{"compound": "P4/mmm MnIr(112) on F-43m ZnS(110)", "method": "r²SCAN+rVV10", "remark": "this method failed a lab check: work of separation", "work of separation W_sep [J/m^2]": 1.91}
{"compound": "TiAl (101)/HfSiO₄ (100) (zircon type)", "method": "r²SCAN+rVV10", "remark": "this method failed its lab check", "work of separation W_sep [J/m^2]": 1.20, "work of adhesion W_ad (at most 2γ_metal) [J/m^2]": 1.20, "equilibrium contact angle [degrees]": 114}
{"compound": "AcBr₃ (11-20) deposited on AlP (110)", "method": "r²SCAN+rVV10", "work of separation W_sep [J/m^2]": 0.31, "shortest film–substrate distance [angstrom]": 2.45, "interface dipole [eV]": -0.74}
{"compound": "PrMg (100) deposited on Cu₂S (101)", "method": "r²SCAN+rVV10", "remark": "this method failed a lab check: work of separation", "work of separation W_sep [J/m^2]": 2.53}